First-principles data

Cd5ZnS5Se (P3m1, no. 156); HSE06@PBE; theoretical smallest direct gap 1.545 eV
ordered W0.5Mo0.5O3 (Imma, no. 74), at 4 GPa; r²SCAN; lattice constant a 7.452 Å; lattice constant b 7.453 Å; lattice constant c 7.892 Å; density 5.694 g/cm³; mean distance to the nearest neighbour 1.808 Å; shortest distance from Mo to its first shell of neighbours 1.722 Å
GeSn2N4 (P2_1/m, no. 11), shear strain of +1.8% between the [100] and [010] directions; AM05; electron effective mass 0.14 m_e
MoB2 (P6/mmm, no. 191), in the VB2 lattice; GGA-PBEsol; density of states within about 0.2 eV of the Fermi level 0.397 states/eV per atom; mean Fermi velocity 7.481 10⁵ m/s; shear modulus (Hill average) 238.6 GPa; Young's modulus (Hill average) 618.7 GPa; elastic constant C11 811.9 GPa; elastic constant C12 304.8 GPa [expt.: unstrained MoB2 (phase not stated): Young's modulus 569 GPa]
Pb3NSb (Pm-3m, no. 221); r²SCAN (remark: without LO-TO splitting); highest zone-center phonon 74 cm-1
Ge3Si (P3m1), -0.75% biaxial strain in the (0001) plane; GFN1-xTB (tight binding); lowest optical phonon at the zone centre (negative if imaginary) 41.97 cm⁻¹
ordered Mg0.5Zn0.5O (Cmmm, no. 65), under biaxial strain of +1.6% in the (001) plane, other dimensions fixed; r²SCAN; energy relative to the unstrained cell 4.770 meV/atom; mean in-plane stress, positive in tension 3.760 GPa
FeCrO4, 2D form, in-plane uniaxial ε = +3%, ⊥ shortest lattice translation; GGA-PBEsol; transverse strain in the plane -1.430 %
Fe3Co4Pt (Cmmm), +2.4% uniaxial strain along [001]; r²SCAN; theoretical band gap 0.0 eV
Mg2ZrSiO6 (R3, no. 146); GGA-PBE; bulk modulus 150 GPa
ordered GaP0.25As0.25Sb0.5 (Pm, no. 6); GGA-PBEsol; formation energy -0.2 eV/atom
rock-salt ScSe (Fm-3m, no. 225); GGA-PBE; lattice constant a 5.482 Å; density 4.997 g/cm³; mean distance to the nearest neighbour 2.741 Å [expt.: a = 5.398 Å (NaCl type, 298 K)]